Simulation summary

We ran r2SCAN+rVV10 on MnTe [Pnma] and found that its distance to the next valence band of its spin is 0.01 eV.
When TlFe(AsO4)2 [I-4m2] is calculated with r2SCAN+U, the distance to the next valence band of its spin is 0.03 eV.
When Li2Mn(HPO4)(PO4) [P21, no. 4] is calculated with r2SCAN+U, the distance to the next valence band of its spin is 0.00 eV.
When C12H16Cl2MnN2O3 [P-1, no. 2] is calculated with r2SCAN+rVV10, the distance to the next valence band of its spin is 0.26 eV.
We ran r2SCAN+rVV10 on LiNpBr5 [C2/c, no. 15] and found that its distance to the next valence band of its spin is 0.01 eV.
When K4IrO5 [I4, no. 79] is calculated with r2SCAN, the distance to the next valence band of its spin is 0.00 eV.
We ran r2SCAN+U on DyNi(SO4)(OH)3 [Pnma, no. 62] and found that its distance to the next valence band of its spin is 0.00 eV.
We ran r2SCAN+rVV10 on NaFeCl14 [P1, no. 1] and found that its distance to the next valence band of its spin is 0.03 eV.
We ran r2SCAN on RbRhF6 [R-3, no. 148] and found that its distance to the next valence band of its spin is 0.53 eV.
When Rb2VPoSe2 [C2/m] is calculated with r2SCAN+rVV10, the distance to the next valence band of its spin is 0.00 eV.
When AuGe(PO4)2 [C2/m, no. 12] is calculated with r2SCAN, the distance to the next valence band of its spin is 0.01 eV.
We ran r2SCAN on Rb2BaPu3O12 [R-3m, no. 166] and found that its distance to the next valence band of its spin is 0.37 eV.